First-principles data

- TiF3 [Pm-3m], Zr substituting for Ti, 1 in 8: r2SCAN meta-GGA lattice parameter along the a axis 3.961 Å, mean distance between the dopant and its 6 nearest neighbours 1.987 Å, relative variation of the volume per atom 3.919 %